Calculated properties

| Crystal | Case | Method | Remark | ¹⁷O a_iso [MHz] | Smallest-magnitude ¹⁷O A-tensor principal component [MHz] | Intermediate-magnitude ¹⁷O A-tensor principal component [MHz] | Principal ¹⁷O hyperfine coupling constant of largest magnitude [MHz] |
|---|---|---|---|---|---|---|---|
| low-density amorphous structure of InGaZnO4 at 5.24 grams per cubic centimetre | O atom (neighbours In at 2.09 Å (which has 4 O), In at 2.20 Å (6 O), In at 2.28 Å (5 O), In at 2.33 Å (6 O); 3.49 Å from the defect) at an O vacancy (charge +1; the missing O was bonded to 1 In, 1 Ga and 1 Zn; nearest metals Ga at 1.7 Å, In at 2.2 Å, Zn at 3.0 Å, Zn at 3.4 Å and Zn at 3.8 Å) | r2SCAN | not checked against measurements; a learned potential made the glass; this form is never the stable one in HSE06 | -22.0 | -10.9 | -11.0 | -44.0 |